formula, symmetry, functional, remark, result
SrSnS₃, "Pnma, no. 62", r2SCAN+SOC, "The undoped crystal's own electrons and holes change the coefficient by 10 μV/K or more up to 10¹⁸ per cm³ at 900 K, and the second set's often at heavier doping and lower temperature too. Those values hang on the gap, and on giving electrons and holes the same relaxation time. r2SCAN usually makes a gap too narrow. HSE06 gives these bands a gap of 1.61 eV", "S (undoped, τ ∝ 1/DOS, 600 K) -608 μV/K; S (undoped, τ ∝ 1/DOS, 900 K) -412 μV/K"
La₂N₂Se, "C2/c, no. 15", r2SCAN+SOC, "The undoped crystal's own electrons and holes change the coefficient by 10 μV/K or more up to 10¹⁹ per cm³ at 900 K, and the second set's often at heavier doping and lower temperature too. Those values hang on the gap, and on giving electrons and holes the same relaxation time. r2SCAN usually makes a gap too narrow. HSE06 gives these bands a gap of 1.28 eV", "S (undoped, τ ∝ 1/DOS, 600 K) -530 μV/K; S (undoped, τ ∝ 1/DOS, 900 K) -202 μV/K"
Cd2Si2As3P, C2, r2SCAN+SOC, -, "S (undoped, τ ∝ 1/DOS, 900 K) -556 μV/K"
LaCuSn, "P6₃/mmc, no. 194", r2SCAN+SOC, "The undoped crystal's own electrons and holes change the coefficient by 10 μV/K or more up to 10²⁰ per cm³ at 300 K, up to 10²¹ at 600 K and up to 10²¹ at 900 K, and the second set's often at heavier doping and lower temperature too. Those values, of which some even have their sign reversed, hang on the overlap, and on giving electrons and holes the same relaxation time. r2SCAN can close a real gap. HSE06 gives these bands no gap", "S (undoped, τ ∝ 1/DOS, 300 K) 11 μV/K; S (undoped, τ ∝ 1/DOS, 600 K) 27 μV/K; S (undoped, τ ∝ 1/DOS, 900 K) 32 μV/K"
LiGe, "I4₁/a, no. 88", HSE06+SOC, -, "S (undoped, τ ∝ 1/DOS, 300 K) 24 μV/K; S (undoped, τ ∝ 1/DOS, 600 K) 47 μV/K; S (undoped, τ ∝ 1/DOS, 900 K) 50 μV/K"
ordered Hg₀.₂Cd₀.₈Te, "R3m, no. 160", r2SCAN+SOC, "The undoped crystal's own electrons and holes change the coefficient by 10 μV/K or more up to 10¹⁸ per cm³ at 600 K and up to 10¹⁹ at 900 K, and the second set's often at heavier doping and lower temperature too. Those values, of which some even have their sign reversed, hang on the gap, and on giving electrons and holes the same relaxation time. r2SCAN usually makes a gap too narrow. HSE06 gives these bands a gap of 0.75 eV", "S (undoped, τ ∝ 1/DOS, 300 K) -666 μV/K; S (undoped, τ ∝ 1/DOS, 600 K) -328 μV/K; S (undoped, τ ∝ 1/DOS, 900 K) -217 μV/K"
In2Te2S, Imm2, HSE06+SOC, -, "S (undoped, τ ∝ 1/DOS, 900 K) -872 μV/K"
InSiTe, R-3m, r2SCAN+SOC, "The undoped crystal's own electrons and holes change the coefficient by 10 μV/K or more up to 10¹⁸ per cm³ at 600 K and up to 10¹⁹ at 900 K, and the second set's often at heavier doping and lower temperature too. Those values, of which some even have their sign reversed, hang on the gap, and on giving electrons and holes the same relaxation time. r2SCAN usually makes a gap too narrow. HSE06 gives these bands a gap of 0.78 eV", "S (undoped, τ ∝ 1/DOS, 300 K) -302 μV/K; S (undoped, τ ∝ 1/DOS, 600 K) -99 μV/K; S (undoped, τ ∝ 1/DOS, 900 K) -4 μV/K"
CdZn₄Te₄S, "Imm2, no. 44", HSE06+SOC, -, "S (undoped, τ ∝ 1/DOS, 900 K) -990 μV/K"
WO3, Cmcm, r2SCAN+SOC, -, "S (undoped, τ ∝ 1/DOS, 900 K) -953 μV/K"
2H-WS2, P63/mmc, HSE06+SOC, -, "S (undoped, τ ∝ 1/DOS, 900 K) 664 μV/K"
antifluorite Mg2Ge, Fm-3m, HSE06+SOC, -, "S (undoped, τ ∝ 1/DOS, 300 K) -425 μV/K; S (undoped, τ ∝ 1/DOS, 600 K) -268 μV/K; S (undoped, τ ∝ 1/DOS, 900 K) -193 μV/K"